First-principles data

r²SCAN gives LaIr4Si2 [P4_2/mnm, no. 136] an electron occupation of the 5d subshell per lanthanum atom of 2.3, a centre of gravity of the occupied La 5d states with respect to the Fermi energy of -3.46 eV, an electron occupation of the 4f subshell per lanthanum atom of 0.2, a centre of gravity of the occupied La 4f states with respect to the Fermi energy of -2.17 eV, an electron occupation of the 5d subshell per iridium atom of 8.0 and a centre of gravity of the occupied Ir 5d states with respect to the Fermi energy of -3.46 eV.
r²SCAN gives CuRuF5 [Imm2] an electron occupation of the 3d subshell per copper atom of 9.4, a centre of gravity of the occupied Cu 3d states with respect to the Fermi energy of -1.52 eV, an electron occupation of the 4d subshell per ruthenium atom of 5.8, a centre of gravity of the occupied Ru 4d states with respect to the Fermi energy of -3.43 eV, an electron occupation of the 2p subshell per fluorine atom of 5.6 and a centre of gravity of the occupied F 2p states with respect to the Fermi energy of -5.76 eV.
r²SCAN gives cobalt phosphoselenide [Pbca, no. 61] an electron occupation of the 3d subshell per cobalt atom of 7.9, an occupied Co 3d band centre relative to the VBM of -1.82 eV, an electron occupation of the 3p subshell per phosphorus atom of 3.4, an occupied P 3p band centre relative to the VBM of -3.86 eV, an electron occupation of the 4p subshell per selenium atom of 4.3 and an occupied Se 4p band centre relative to the VBM of -4.05 eV.
r2SCAN+rVV10 predicts that Sb2O2(CO3) [Cm] has an electron occupation of the 2p subshell per oxygen atom of 4.9 and an occupied O 2p band centre relative to the VBM of -3.42 eV.